{"compound": "Be2 Zr1", "space_group": "P6/mmm, No. 191", "method": "TASK", "remark": "not checked against measurements; the lattice has imaginary phonons at 295 K in one or more functionals", "ballistic conductance per area (across the (0001) plane) [×10¹⁵ S/m²]": 0.934, "ballistic conductance per area (across the (10-10) plane) [×10¹⁵ S/m²]": 0.644, "ballistic conductance per area (across the (11-20) plane) [×10¹⁵ S/m²]": 0.661, "ballistic conductance per area (across the (10-11) plane) [×10¹⁵ S/m²]": 0.832, "ballistic conductance per area (mean over all planes) [×10¹⁵ S/m²]": 0.769}
{"compound": "CrB-type ZrAl", "space_group": "Cmcm", "method": "DFT-HSE06", "remark": "not checked against measurements", "ballistic conductance per area (across the (111) plane) [×10¹⁵ S/m²]": 0.694, "ballistic conductance per area (mean over all planes) [×10¹⁵ S/m²]": 0.566}
{"compound": "shandite-type Ni3In2S2", "system": "r2SCAN structure", "method": "LAK", "ballistic conductance per area (across the (0001) plane) [×10¹⁵ S/m²]": 0.276, "ballistic conductance per area (across the (10-10) plane) [×10¹⁵ S/m²]": 0.430, "ballistic conductance per area (across the (11-20) plane) [×10¹⁵ S/m²]": 0.441, "ballistic conductance per area (across the (10-11) plane) [×10¹⁵ S/m²]": 0.426}
{"compound": "MoSi2-type Ti2Zn", "space_group": "I4/mmm, No. 139", "system": "r2SCAN structure", "method": "DFT-PBEsol", "ballistic conductance per area (across the (001) plane) [×10¹⁵ S/m²]": 0.628, "ballistic conductance per area (across the (100) plane) [×10¹⁵ S/m²]": 0.766, "ballistic conductance per area (across the (110) plane) [×10¹⁵ S/m²]": 0.741, "ballistic conductance per area (across the (101) plane) [×10¹⁵ S/m²]": 0.759, "ballistic conductance per area (across the (111) plane) [×10¹⁵ S/m²]": 0.740}
{"compound": "CsCl-type LiPd", "system": "r2SCAN structure", "method": "DFT-PBEsol", "ballistic conductance per area (across the (001) plane) [×10¹⁵ S/m²]": 0.770, "ballistic conductance per area (across the (110) plane) [×10¹⁵ S/m²]": 0.804, "ballistic conductance per area (across the (111) plane) [×10¹⁵ S/m²]": 0.849}
{"compound": "MoAl5", "space_group": "P6322", "system": "r2SCAN structure", "method": "DFT-HSE06", "ballistic conductance per area (across the (0001) plane) [×10¹⁵ S/m²]": 0.270, "ballistic conductance per area (across the (10-10) plane) [×10¹⁵ S/m²]": 0.301, "ballistic conductance per area (across the (11-20) plane) [×10¹⁵ S/m²]": 0.305, "ballistic conductance per area (across the (10-11) plane) [×10¹⁵ S/m²]": 0.288}
{"compound": "Sr3Sn5", "space_group": "Cmcm", "system": "r2SCAN structure, axes b < a < c", "method": "DFT-PBEsol", "ballistic conductance per area (across the (001) plane) [×10¹⁵ S/m²]": 0.259, "ballistic conductance per area (across the (100) plane) [×10¹⁵ S/m²]": 0.185, "ballistic conductance per area (across the (010) plane) [×10¹⁵ S/m²]": 0.246, "ballistic conductance per area (across the (110) plane) [×10¹⁵ S/m²]": 0.246, "ballistic conductance per area (across the (101) plane) [×10¹⁵ S/m²]": 0.217, "ballistic conductance per area (across the (011) plane) [×10¹⁵ S/m²]": 0.258}
{"compound": "rock-salt HfN", "space_group": "Fm-3m", "method": "DFT-HSE06", "remark": "not checked against measurements", "ballistic conductance per area (across the (001) plane) [×10¹⁵ S/m²]": 1.07, "ballistic conductance per area (across the (110) plane) [×10¹⁵ S/m²]": 1.15, "ballistic conductance per area (across the (111) plane) [×10¹⁵ S/m²]": 1.18, "ballistic conductance per area (mean over all planes) [×10¹⁵ S/m²]": 1.13}